{"compound": "chromium monoboride", "system": "slab model of the (100) surface, approximately 9 Å thick, with W on the outermost Cr sites", "method": "HSE06", "electronic DOS in a window of about ±0.2 eV centered on the Fermi energy [states/eV per atom]": 0.304}
{"compound": "NaCd4As3", "space_group": "R-3m", "system": "(11-20) surface, 6.7 Å film", "method": "PBEsol", "electronic DOS in a window of about ±0.2 eV centered on the Fermi energy [states/eV per atom]": 0.154}